First-principles data

tetragonal YPt6Sn (P4/mmm, no. 123) by r2SCAN => mean Bader basin volume (Y) 12.1 Å³, mean Bader basin volume (Pt) 18.1 Å³, mean Bader basin volume (Sn) 13.6 Å³
tetragonal Y4Mg3Ni (P4/mmm, no. 123) by r2SCAN => mean Bader basin volume (Y) 21.7 Å³, mean Bader basin volume (Mg) 29.0 Å³, mean Bader basin volume (Ni) 29.3 Å³
monoclinic RbKRe2O8 (C2/m, no. 12) by r2SCAN => mean Bader basin volume (Rb) 27.9 Å³, mean Bader basin volume (K) 19.2 Å³, mean Bader basin volume (Re) 11.9 Å³, mean Bader basin volume (O) 19.0 Å³
orthorhombic Ti4Ru3Zn (Pmmm, no. 47) by r2SCAN => mean Bader basin volume (Ti) 9.7 Å³, mean Bader basin volume (Ru) 20.6 Å³, mean Bader basin volume (Zn) 16.4 Å³